First-principles data

At the DFT-HSE06 level, ordered Hf1.5Zr0.5O (Imma) shows a volume of 15.6 Å3/atom.
At the r2SCAN+D3(BJ) level, a 2D sheet of HfSSe (P21/m) (1 ML) shows a valence band maximum below the vacuum level of 6.09 eV.
According to rVV10, a 2D sheet of ordered In0.5Ga0.5Se (Pmm2) (1 ML) has a valence band maximum below the vacuum level of 5.92 eV.
At the DFT-r2SCAN level, a neutral V_Sb center (site 2 of 4) in InAl4AsSb4 (R3m) (cell size N_atoms = 70) (remark: doubtful) shows a M_tot per cell of 0.500 Bohr magnetons and a maximum atom-resolved spin moment of 0.076 Bohr magnetons.